{"compound": "Ca9Ag18CdGa17", "space_group": "I4mm", "method": "DFT-PBEsol", "density of states within about 0.4 eV of the Fermi level [states/eV per atom]": 0.481}
{"compound": "PtAgCu3", "space_group": "I4mm", "method": "OFR2", "density of states within about 0.4 eV of the Fermi level [states/eV per atom]": 0.368}
{"compound": "A15 V3Pd", "method": "vdW-DF3-opt1", "density of states within about 0.4 eV of the Fermi level [states/eV per atom]": 1.344}
{"compound": "Y2Au3AgGa4", "space_group": "P-4m2", "system": "neutral vacancy on the Au sublattice (5-fold site), 30 atoms per supercell", "method": "DFT-PBEsol", "density of states within about 0.4 eV of the Fermi level [states/eV per atom]": 0.510}
{"compound": "TiCo2Al3", "space_group": "P4/mmm", "system": "Zn substituting for Al (8-fold site), 1 in 12", "method": "vdW-DF3-opt2", "density of states within about 0.4 eV of the Fermi level [states/eV per atom]": 0.615}
{"compound": "Ag5Cu2", "space_group": "R-3m", "system": "Pd-for-Ag substitution (site 1 of 3), 1 of 20 replaced", "method": "DFT-r2SCAN", "density of states within about 0.4 eV of the Fermi level [states/eV per atom]": 0.259}
{"compound": "Ba2CaFeO6", "space_group": "Fm-3m", "system": "neutral vacancy on the O sublattice, 30 atoms per supercell", "method": "DFT-r2SCAN", "density of states within about 0.4 eV of the Fermi level [states/eV per atom]": 0.320, "spin polarisation near the Fermi level [%]": -61.65, "net spin moment of the cell [μB]": 10, "largest spin moment on one atom [μB]": 2.446}
{"compound": "La2Pd4AuSb3", "space_group": "C222", "system": "Pt-for-Pd substitution (site 2 of 3), 1 of 12 replaced", "method": "TM", "density of states within about 0.4 eV of the Fermi level [states/eV per atom]": 0.450}
{"compound": "TiWCoPt", "space_group": "Pmmm", "system": "Sc-for-Ti substitution, 1 of 8 replaced", "method": "r²SCAN+SOC", "density of states within about 0.4 eV of the Fermi level [states/eV per atom]": 0.828}
{"compound": "BaPtN", "space_group": "P42/mmc", "system": "neutral vacancy on the N sublattice, 24 atoms per supercell", "method": "DFT-PBEsol", "density of states within about 0.4 eV of the Fermi level [states/eV per atom]": 0.390}
{"compound": "MoSi2-type Au2Al", "space_group": "I4/mmm", "system": "Pb substituting for Al, 1 in 9", "method": "DFT-HSE06", "density of states within about 0.4 eV of the Fermi level [states/eV per atom]": 0.234}
{"compound": "HfZrTiNi4As4", "space_group": "Pm", "method": "WC", "remark": "doubtful: the average over energy may be far from the value at the Fermi level itself, and can even change the other way", "density of states within about 0.4 eV of the Fermi level [states/eV per atom]": 0.419}
{"compound": "Ti3Hf2C2N3", "space_group": "R-3m", "system": "neutral vacancy on the C sublattice, 40 atoms per supercell", "method": "HSE12s", "density of states within about 0.4 eV of the Fermi level [states/eV per atom]": 0.271}
{"compound": "Sr2MgPd4Si3", "space_group": "P-4m2", "system": "Ge-for-Si substitution (4-fold site), 1 of 12 replaced", "method": "optB88-vdW", "density of states within about 0.4 eV of the Fermi level [states/eV per atom]": 0.519}
{"compound": "TiMoSi4", "space_group": "C2/m", "method": "HSE03", "density of states within about 0.4 eV of the Fermi level [states/eV per atom]": 0.375}
{"compound": "CaCu2O3", "space_group": "Pmmn", "system": "Mg substituting for Cu, 1 in 16", "method": "WC", "density of states within about 0.4 eV of the Fermi level [states/eV per atom]": 0.295}